Computed values

- Pt5In (C2/m), (100) surface, 9.2 Å film: HSEsol computed band gap 0.00 eV
- SrNiF₄, (010)-oriented film, thickness ≈ 7 Å, indices referred to the ordered cell: HSE06 (remark: not the ground state) computed band gap 5.69 eV
- MgZn3Se3Te (P3m1): PBEsol computed band gap 0.55 eV
- CaYPt2 (P4/mmm): HSE06 computed band gap 0.00 eV
- orthorhombic Mn₂Fe₂Co(010) surface (#69), slab thickness = 3.9 Å: r2SCAN computed band gap 0.00 eV
- SnGe4C (I-4m2): HSE06 computed band gap 0.00 eV
- tetragonal Mg₂GeSe₄(101) surface (#121), slab thickness = 15.7 Å: HSE06 computed band gap 2.88 eV; vs lab value: bulk Mg2GeSe4 (orthorhombic, Pnma): band gap 2.02 eV (single crystal)
- orthorhombic PtAu(100) surface (#65), slab thickness = 6.9 Å: vdW-DF3-opt1 computed band gap 0.00 eV; vs lab value: bulk Au0.5Pt0.5 (alloy): band gap 0 eV (metallic, no gap)
- MoB, (100)-oriented film, ~8 Å thick, outermost Mo replaced by Ta: optB86b-vdW computed band gap 0.00 eV
- tetragonal Ra₂TeH₂ (#139): HSEsol computed band gap 2.41 eV
- CaPtGa2 (Cmcm), (001) surface, 3.5 Å film: HSE06 computed band gap 0.00 eV
- CaSnSe2 (P4/mmm): PBEsol+D3(BJ) computed band gap 0.00 eV
- monoclinic Pd₅Ag₂ (#15): HISS computed band gap 0.00 eV
- hexagonal HfCuZn(101̄0) surface (#189), slab thickness = 17.5 Å: HSE06 computed band gap 0.00 eV
- tetragonal PbCuAsF (#129): PBEsol computed band gap 0.00 eV
- tetragonal LaRhNiAl₂ (#129): HSE06 computed band gap 0.00 eV